| Compound | Case | Method | Remark | Shortest nonbonded distance from H of the adsorbed species to Ti of the substrate surface [Å] |
|---|---|---|---|---|
| EtSH adsorbed on fluorinated anatase TiO2(101), with 5.2 terminal F and 5.2 bridging F per nm² | molecular adsorption, coverage 0.86 nm⁻² | r2SCAN+rVV10 | the gap nearly closes, so it's sensitive to the cell and method | 3.53 |
| Sn(NMe2)4 adsorbed on TiN(111), with a full layer of O in the places of the next N, and H on one O in three | molecular adsorption, coverage 1.08 nm⁻² | r2SCAN+rVV10 | an idealized termination; at best metastable, as a reacted form is lower in r2SCAN+rVV10 | 3.21 |